Simulation summary

r²SCAN with the RPA's correction gives a neutral vacancy on the Mn sublattice (VMn) in inverse Heusler AlMn2Ni a Mn vacancy formation energy with RPA correction of 0.42 eV.